Calculated properties

amorphous oxide of Ga and Zn in the atomic ratio 1:2, O atom (neighbours Zn at 1.88 Å (which has 4 O), Zn at 1.89 Å (3 O), Zn at 1.91 Å (4 O); 3.21 Å from the defect) at an O vacancy (charge 0; the missing O was bonded to 1 Ga and 3 Zn; nearest metals Zn at 1.6 Å, Zn at 1.7 Å, Ga at 1.8 Å, Zn at 2.3 Å and Zn at 3.5 Å), spectrum broadened by 1 eV, photon energies calibrated using the experimental ZnO peak; r2SCAN with half a core hole (remark: not checked against measurements; a learned potential made the glass); O K-edge σ_abs at peak 1 of 4: 0.89 Mb; σ_abs at O K-edge peak 2 of 4: 0.92 Mb; σ_abs at the 3rd of 4 O K-edge peaks: 0.91 Mb; cross section at the 4th of 4 maxima in the O K-edge XANES: 0.62 Mb
amorphous oxide of In and Ga in the atomic ratio 1:5, O atom (neighbours Ga at 1.86 Å (which has 4 O), Ga at 1.90 Å (5 O), Ga at 1.90 Å (5 O)), pristine structure from quench run 6, 1 eV line broadening, absolute energy scale set by the measured peak of ZnO; r2SCAN with half a core hole (remark: not checked against measurements; a learned potential made the glass); O K-edge XANES peak cross-section (only peak): 1.68 Mb
amorphous oxide of In and Ga in the atomic ratio 2:1, O atom (neighbours Ga at 1.90 Å (which has 4 O), In at 2.12 Å (6 O), In at 2.17 Å (6 O), In at 2.26 Å (6 O)), pristine structure from quench run 6, 1 eV line broadening, absolute energy scale set by the measured peak of ZnO; r2SCAN with half a core hole (remark: not checked against measurements; a learned potential made the glass); O K-edge σ_abs at peak 1 of 3: 1.09 Mb; σ_abs at O K-edge peak 2 of 3: 1.34 Mb; σ_abs at the 3rd of 3 O K-edge peaks: 0.47 Mb
amorphous oxide of In and Zn in the atomic ratio 2:1, O atom (neighbours Zn at 2.01 Å (which has 4 O), In at 2.11 Å (5 O), In at 2.20 Å (5 O), In at 2.32 Å (4 O); 3.29 Å from the defect) at an O vacancy (charge 0; the missing O was bonded to 3 In; nearest metals In at 1.4 Å, In at 2.1 Å, In at 2.4 Å, In at 3.3 Å and In at 3.3 Å), spectrum broadened by 1 eV, photon energies calibrated using the experimental ZnO peak; LAK with a full core hole on r2SCAN geometries (remark: not checked against measurements; a learned potential made the glass); O K-edge σ_abs at peak 1 of 2: 0.85 Mb; σ_abs at O K-edge peak 2 of 2: 1.03 Mb
a-InGaZnO (In:Ga:Zn = 3:1:2), O atom (neighbours In at 2.07 Å (which has 6 O), In at 2.13 Å (6 O), In at 2.15 Å (6 O)), pristine structure from quench run 5, 1 eV line broadening, absolute energy scale set by the measured peak of ZnO; LAK with a full core hole on r2SCAN geometries (remark: not checked against measurements; a learned potential made the glass); O K-edge σ_abs at peak 1 of 3: 0.97 Mb; σ_abs at O K-edge peak 2 of 3: 0.68 Mb; σ_abs at the 3rd of 3 O K-edge peaks: 0.69 Mb
a-InGaZnO (In:Ga:Zn = 1:3:6), O atom (of a hydroxyl; neighbours Ga at 1.96 Å (which has 5 O), Zn at 2.00 Å (4 O); H at 0.976 Å; 0.98 Å from the defect) at interstitial H (charge +1; as a hydroxyl; nearest metals Ga at 2.4 Å, Zn at 2.6 Å, Zn at 2.6 Å, Ga at 2.8 Å and Zn at 3.1 Å), spectrum broadened by 1 eV, photon energies calibrated using the experimental ZnO peak; r2SCAN with half a core hole (remark: not checked against measurements; a learned potential made the glass); O K-edge σ_abs at peak 1 of 3: 0.95 Mb; σ_abs at O K-edge peak 2 of 3: 1.38 Mb; σ_abs at the 3rd of 3 O K-edge peaks: 0.75 Mb
low-density amorphous structure of InGaZnO4 at 5.53 grams per cubic centimetre, O atom (neighbours Ga at 1.85 Å (which has 4 O), Ga at 1.87 Å (4 O), In at 2.21 Å (5 O); 2.94 Å from the defect) at an O vacancy (charge 0; the missing O was bonded to 2 In and 1 Ga; nearest metals Ga at 1.8 Å, In at 1.8 Å, In at 2.7 Å, Ga at 2.9 Å and Zn at 3.3 Å), spectrum broadened by 1 eV, photon energies calibrated using the experimental ZnO peak; r2SCAN with half a core hole (remark: not checked against measurements; a learned potential made the glass); O K-edge σ_abs at peak 1 of 4: 1.20 Mb; σ_abs at O K-edge peak 2 of 4: 0.90 Mb; σ_abs at the 3rd of 4 O K-edge peaks: 0.70 Mb; cross section at the 4th of 4 maxima in the O K-edge XANES: 0.54 Mb
amorphous In-Ga-Zn oxide (In:Ga:Zn = 4:1:1), O atom (neighbours In at 2.10 Å (which has 5 O), In at 2.12 Å (6 O), In at 2.16 Å (6 O), In at 2.24 Å (6 O)), defect-free, quenched sample 2, 1 eV broadening, energy scale calibrated to ZnO's measured peak; LAK with a full core hole on r2SCAN geometries (remark: not checked against measurements; a learned potential made the glass); O K-edge σ_abs at peak 1 of 4: 0.85 Mb; σ_abs at O K-edge peak 2 of 4: 0.71 Mb; σ_abs at the 3rd of 4 O K-edge peaks: 0.90 Mb; cross section at the 4th of 4 maxima in the O K-edge XANES: 0.33 Mb